Simulation summary

two-Al-backed O dangling-bond trap near the amorphous Al2O3/single-layer MoS2 interface, 2.0 Å into the a-Al2O3 from interface 2 by HISS (remark: one site in one model; the same calculation in HSE06 missed its lab check) -> E(0/-1) − E_v, 1L-MoS2 0.56 eV
O vacancy near the interface of Al2O3 on cation-terminated In0.5Ga0.5As(001), 3.3 Å into the amorphous Al2O3 from interface 2, the lower cation-terminated (001) face of In0.5Ga0.5As against Al2O3, at a site bonded to 3 Al by HSE06 (remark: one site in one model; a nearby site is lower; a lower state of another sort isn't counted; a lower structure may be missing; this method missed its lab check) -> U_eff (q = +1) -1.49 eV
gas-phase reaction SOF2⁻ → SF2⁻ + O by ωB97M-V//ωB97X-D3(BJ) (remark: not checked against measurements) -> 0 K dissociation energy 5.17 eV
Ta lattice-matched in-plane to an Au(110) substrate, 2 ML thick by r2SCAN+rVV10 -> WF 3.96 eV, closest film–substrate contact to Au, first film layer 2.90 Å, atoms-in-molecules (AIM) charge per atom of the first layer 0.67 e, abs(μ_spin) per atom (Hirshfeld, top layer) 0.36 μB, d-band center (ε_d) of the topmost layer relative to E_F 0.89 eV
Heusler ScCu2In by r2SCAN+SOC (remark: not checked against measurements) -> ρ₀ × λ, isotropic constant electron mean free path 13.6 ×10⁻¹⁶ Ω m²
gas-phase reaction TaCp(CO)4 → Ta(CO)4 + Cp by a collision-limit estimate on CCSD(T)//PBE0-D3(BJ) with Lindemann falloff (remark: not checked against measurements) -> log10 of the upper limit to the rate constant in s⁻¹ at 300 °C in 100 Pa of N2 -27.3
Si(100)-p(2×2) (clean, buckled dimers), C atom (bonded to 3 H and Si; one of 3 alike) of intact adsorbed SiMe3(OH), at a coverage of 0.85/nm² by PBEsol ΔSCF on r2SCAN+rVV10 geometries (remark: not checked against measurements; at best metastable, as a reacted form is lower) -> core-level C 1s binding-energy shift (relative to C bonded to 3 H and Si in gaseous SiMe3(OH)) -0.19 eV
gas-phase negative ion formation via e⁻ + SnI3 → SnI2⁻ + I by r2SCAN-D4//ωB97X-D3(BJ) (remark: not checked against measurements) -> thermochemical reaction threshold ΔE(0 K) -0.77 eV